Simulation summary

formula; method; remark; result
monolayer MoSi2N4 stacked on monolayer HfNI; r²SCAN+rVV10; -; "binding energy 18.03 meV/Å²; spacing 3.518 Å; interface dipole -0.073 eV"
MgLa on 4H-SiC(0001); r2SCAN meta-GGA; -; interface energy 0.99 J/m²
F-43m HfPdSn(110) on Pnma GeS(100); r²SCAN+rVV10; -; "work of separation 1.33 J/m²; shortest distance across 2.50 Å; interface dipole 0.10 eV"
P21/m TaSe3(001) on Fddd Ag2SeO4(011); r²SCAN+rVV10; -; "shortest distance across 2.55 Å; interface dipole -0.49 eV"
monolayer BiOCl on Ni(111); r²SCAN+rVV10 with HSE06 band edges; this method failed a lab check: a barrier's change between two contacts, against spectra; hole barrier 3.854 eV
Pnma ScAlO3(001) on Pm-3m K3AuO(110); r²SCAN+rVV10; -; "work of separation 1.04 J/m²; shortest distance across 1.98 Å; interface dipole 4.46 eV"
SbI3 on In2Se3-tet; r²SCAN+rVV10; -; "binding energy 10.47 meV/Å²; spacing 3.641 Å; interface dipole -0.016 eV"
CaSnO3/K0.5Ag0.5TaO3 heterostructure, pseudomorphic on CaSnO3(001); a dielectric-dependent hybrid + spin-orbit coupling; -; "hole barrier from the first layer into the second -0.877 eV; computed first layer's gap 4.986 eV; computed second layer's gap 3.593 eV"